| formula | space group | system | functional | remark | result |
|---|---|---|---|---|---|
| InBSb$_2$ | P3m1, No. 156 | (11-20) slab, 6.1 Å thick layer | r2SCAN | - | EA 3.87 eV |
| WIr$_2$In | P4/mmm, No. 123 | (110) slab, 12.1 Å thick layer | PBEsol | - | density of states within about 0.2 eV of the Fermi energy 0.576 states/eV per atom |
| CaFe$_2$SiP | - | (100) slab, approximately 8 Å thick, with Y on the outermost Ca sites | HSE06 | - | theoretical band gap E$_g$ 0.00 eV |
| Zr5Ta3Co2Ni2 | Cm | - | EAM (force field) | - | v$_t$ (polycrystal) 2.271 km s⁻¹; θ$_D$^el 295.4 K |
| Ti$_6$RhCu | I4/mmm, No. 139 | (100) slab, 10.6 Å thick layer | HSE06 | - | density of states within about 0.2 eV of the Fermi energy 0.707 states/eV per atom |
| InGaSe3 | C2/m | - | r2SCAN+D3(BJ) | - | atomic volume 26.5 Å³ per atom |
| Ca$_4$MgSn$_3$ | C2/c, No. 15 | neutral Ca$_{Sn}$ (next to 8 Ca and 2 Sn), 32-atom simulation cell | PBEsol | doubtful | density of states within about 0.4 eV of the Fermi energy 0.304 states/eV per atom |
| MgZn$_5$O$_6$ | P-4m2, No. 115 | - | r2SCAN | - | a-axis length 3.227 Å; cell length c 13.60 Å |
| BaCaCu$_2$Si$_2$ | P-3m1, No. 164 | (11-20) slab, 8.2 Å thick layer | vdW-DF3-opt1 | doubtful: it includes the strain energy of another functional's geometry | γ$_{surf}$ 1.09 J/m^2 |
| Li$_2$CaHfF$_8$ | I-4, No. 82 | neutral V$_{F}$ (next to 1 Li), 24-atom simulation cell | r2SCAN+rVV10 | - | total spin moment m$_s$ of the cell 1 Bohr magnetons; maximum site-projected spin moment 0.152 Bohr magnetons |
| ScPdCuSn | F-43m, No. 216 | (110) slab, 6.8 Å thick layer | PBEsol | - | theoretical band gap E$_g$ 0.00 eV |
| Zr$_3$Au$_2$Zn$_4$ | C2/m, No. 12 | - | PBEsol | - | enthalpy of formation -0.45 eV atom⁻¹ |
| MnPdS$_2$ | R-3m, No. 166 | - | r2SCAN | - | a-axis length 3.366 Å; cell length c 21.63 Å; density ρ 5.293 g/cc; average nearest-neighbor distance 2.293 Å; minimum distance between any two atoms 2.272 Å |
| Sc$_4$O | Pm-3m, No. 221 | neutral O$_{i}$, O-rich environment, 35 atoms per supercell | TM | doubtful: it includes the strain energy of another functional's geometry | ΔE$_f$ -6.30 eV |
| AgAlO2 | I-42d | - | MACE-MPA-0 (machine-learned potential) | - | enthalpy of formation -2.02 eV atom⁻¹ |
| CoPtAl2 | P4/mmm | - | r2SCAN | - | density of states within about 0.4 eV of the Fermi energy 0.357 states/eV per atom; shear modulus (VRH average) 107.6 GPa; isotropic Young's modulus in the Voigt–Reuss–Hill (VRH) scheme 274.2 GPa; ν$_{VRH}$ 0.274; longitudinal sound speed in the polycrystalline material 5.910 km s⁻¹; v$_t$ (polycrystal) 3.296 km s⁻¹ |
| KNa$_2$ScBr$_6$ | R3, No. 146 | neutral V$_{Na}$ (site 2 of 2), 40-atom simulation cell | PBEsol | - | total spin moment m$_s$ of the cell 1 Bohr magnetons; maximum site-projected spin moment 0.096 Bohr magnetons |
| Hf$_4$ZrRh | P4/mmm, No. 123 | - | PET-OMat-S (machine-learned potential) | - | enthalpy of formation -0.28 eV atom⁻¹ |
| RaIn2P2 | P63/mmc | neutral P interstitial, 30-atom cell | LAK | - | total spin moment m$_s$ of the cell 1 Bohr magnetons; maximum site-projected spin moment 0.237 Bohr magnetons |
| Pt$_2$PdNi$_4$ | R3m, No. 160 | Al$_{Ni}$ (next to 9 Ni and 3 Pd), 6.25% Al doping | PBEsol | - | density of states within about 0.4 eV of the Fermi energy 1.394 states/eV per atom; spin polarization around the Fermi energy -49.42 %; total spin moment m$_s$ of the cell 12.13 Bohr magnetons; maximum site-projected spin moment 0.799 Bohr magnetons |
| Sr$_2$RuCo$_3$Ge$_4$ | C222, No. 21 | - | r2SCAN | - | density of states within about 0.4 eV of the Fermi energy 0.549 states/eV per atom |
| BaSrGe$_2$ | Pmc2$_1$, No. 26 | (010) slab, 12.5 Å thick layer | r2SCAN | - | γ$_{surf}$ 0.71 J/m^2 |
| RhCu4Zn5 | P4/mmm | (101) surface, 8.7 Å film | vdW-DF-cx | - | density of states within about 0.2 eV of the Fermi energy 0.369 states/eV per atom |
| SnSSe | - | freestanding sheet | MS0 | doubtful: the cell isn't fully relaxed | EA 5.08 eV |